Simulation summary

r2SCAN molecular dynamics run on fluorinated MgO(111), with 13.1 bridging F per nm², recoil ejection of O from the surface, primary knock-on atom O, 2.18 Å deeper than the outermost atom, 6 O–Mg bonds to the slab, directed along the normal toward vacuum, 0.91 nm² cell, 0 K (remark: not checked against measurements) finished: outward kinetic energy of escaped oxygen (estimated, 22.9 eV recoil) = 1.96 eV